{"compound": "Ga₃Ti₇Hf₃Sb₃", "space_group": "P-62m", "system": "Ge substitutional on Sb (Ge_Sb), 1 in 6", "method": "vdW-DF3-opt1", "density of electronic states g(E) within roughly 0.4 eV on either side of the Fermi level [states/eV per atom]": 0.751}
{"compound": "AuPt₉V₂", "space_group": "P4/mmm", "system": "neutral Pt-site vacancy (v_Pt) (site 3 of 4), 24-atom cell", "method": "DFT (PBEsol)", "density of electronic states g(E) within roughly 0.4 eV on either side of the Fermi level [states/eV per atom]": 0.993, "near-EF spin polarization [%]": 13.50, "maximum site-projected spin moment [μ_B]": 0.607}
{"compound": "TiCuSrH₆", "space_group": "F-43m", "system": "neutral Cu-site vacancy (V_Cu), 36-atom cell", "method": "BLYP", "density of electronic states g(E) within roughly 0.4 eV on either side of the Fermi level [states/eV per atom]": 0.551, "near-EF spin polarization [%]": 62.27, "net magnetic moment of the simulation cell (spin only) [μ_B]": 3.106, "maximum site-projected spin moment [μ_B]": 0.629}
{"compound": "Al₃Pt", "space_group": "Cmcm", "system": "neutral Al-site vacancy (V_Al) (3-fold site), 32-atom cell", "method": "LAK", "density of electronic states g(E) within roughly 0.4 eV on either side of the Fermi level [states/eV per atom]": 0.297}
{"compound": "Sn₄Zn₃AgCa₂", "space_group": "C222", "system": "Pb substitutional on Sn (Pb_Sn) (site 2 of 3), 1 in 12", "method": "DFT (LDA)", "density of electronic states g(E) within roughly 0.4 eV on either side of the Fermi level [states/eV per atom]": 0.238}
{"compound": "HfZrPtTe6", "space_group": "P3m1", "system": "neutral Te vacancy (site 5 of 6), 36-atom cell", "method": "optB88-vdW", "density of electronic states g(E) within roughly 0.4 eV on either side of the Fermi level [states/eV per atom]": 0.329}
{"compound": "pentatitanium trisilicide (Ti₅Si₃)", "space_group": "P6₃/mcm", "system": "Au substitutional on Ti (Au_Ti) (15-fold site), 1 in 20", "method": "r2SCAN+SOC", "density of electronic states g(E) within roughly 0.4 eV on either side of the Fermi level [states/eV per atom]": 0.650}
{"compound": "NiCuSrP₂", "space_group": "I-4m2", "system": "Ag substitutional on Ni (Ag_Ni), 1 in 5", "method": "hybrid DFT (HSE06)", "density of electronic states g(E) within roughly 0.4 eV on either side of the Fermi level [states/eV per atom]": 0.199}
{"compound": "ZrHf₄S₈Te₂", "space_group": "P3m1", "system": "neutral Zr-on-Hf antisite (Zr_Hf) (site 4 of 4), 45-atom cell", "method": "HSE06+D3(BJ)", "remark": "doubtful", "density of electronic states g(E) within roughly 0.4 eV on either side of the Fermi level [states/eV per atom]": 0.173}
{"compound": "molybdenum mononitride (MoN)", "space_group": "P31c", "system": "Cu substitutional on Mo (Cu_Mo) (site 1 of 2), 1 in 16", "method": "DFT (PBEsol)", "density of electronic states g(E) within roughly 0.4 eV on either side of the Fermi level [states/eV per atom]": 0.438}
{"compound": "Ga₂Zn₂Y", "space_group": "I4/mmm", "system": "La substitutional on Y (La_Y), 20% La", "method": "MS-B86bl", "remark": "doubtful: differences from other cells or methods may come from unequal k-meshes, smearings or other settings", "density of electronic states g(E) within roughly 0.4 eV on either side of the Fermi level [states/eV per atom]": 0.272}
{"compound": "Al₂CuRh₃", "space_group": "P4/mmm", "method": "SCAN", "density of electronic states g(E) within roughly 0.4 eV on either side of the Fermi level [states/eV per atom]": 0.547}
{"compound": "Al₂CrNb₃C₂", "space_group": "P3m1", "system": "neutral C-site vacancy (V_C) (next to 6 Nb), 32-atom cell", "method": "HSE12", "density of electronic states g(E) within roughly 0.4 eV on either side of the Fermi level [states/eV per atom]": 0.277}
{"compound": "GaCu₂Zr", "space_group": "P6₃/mmc", "method": "hybrid DFT (HSE06)", "density of electronic states g(E) within roughly 0.4 eV on either side of the Fermi level [states/eV per atom]": 0.316}
{"compound": "Y8AuGe5", "space_group": "I-4", "system": "Ga substituting for Ge (site 1 of 2), 1 in 10", "method": "DFT (r2SCAN)", "density of electronic states g(E) within roughly 0.4 eV on either side of the Fermi level [states/eV per atom]": 0.545}
{"compound": "SnAg₂Au", "space_group": "P4/mmm", "method": "DFT (r2SCAN)", "density of electronic states g(E) within roughly 0.4 eV on either side of the Fermi level [states/eV per atom]": 0.293}
{"compound": "Rh₇Ru", "space_group": "Fm-3m", "system": "neutral Ru-site vacancy (V_Ru), 32-atom cell", "method": "DFT (r2SCAN)", "density of electronic states g(E) within roughly 0.4 eV on either side of the Fermi level [states/eV per atom]": 1.200}
{"compound": "ZnPtCoMn", "space_group": "F-43m", "system": "neutral Mn-on-Pt antisite (Mn_Pt), 32-atom cell", "method": "r2SCAN+rVV10", "density of electronic states g(E) within roughly 0.4 eV on either side of the Fermi level [states/eV per atom]": 0.586, "near-EF spin polarization [%]": -33.94, "net magnetic moment of the simulation cell (spin only) [μ_B]": 45.15, "maximum site-projected spin moment [μ_B]": 3.851}
{"compound": "WTaHf₂Si₂", "space_group": "Pmn2₁", "method": "DFT (PBEsol)", "density of electronic states g(E) within roughly 0.4 eV on either side of the Fermi level [states/eV per atom]": 0.270}
{"compound": "HfZrTiNi", "space_group": "I4/mmm", "method": "LAK", "density of electronic states g(E) within roughly 0.4 eV on either side of the Fermi level [states/eV per atom]": 1.067}
{"compound": "PdAu4Ag4", "space_group": "I4/mmm", "method": "DFT (LDA)", "density of electronic states g(E) within roughly 0.4 eV on either side of the Fermi level [states/eV per atom]": 0.264}
{"compound": "NiZr₂AsP", "space_group": "P6₃/mmc", "system": "neutral Ni-on-Zr antisite (Ni_Zr), 30-atom cell", "method": "MVS", "density of electronic states g(E) within roughly 0.4 eV on either side of the Fermi level [states/eV per atom]": 0.380}
{"compound": "Nb₄O₅", "space_group": "P4₂/nmc", "system": "Se substitutional on O (Se_O) (site 1 of 2), 1 in 20", "method": "DFT (r2SCAN)", "density of electronic states g(E) within roughly 0.4 eV on either side of the Fermi level [states/eV per atom]": 0.307}
{"compound": "Pt₆TiMg", "space_group": "P4/mmm", "system": "neutral Mg-site vacancy (V_Mg), 32-atom cell", "method": "DFT (PBEsol)", "density of electronic states g(E) within roughly 0.4 eV on either side of the Fermi level [states/eV per atom]": 0.659}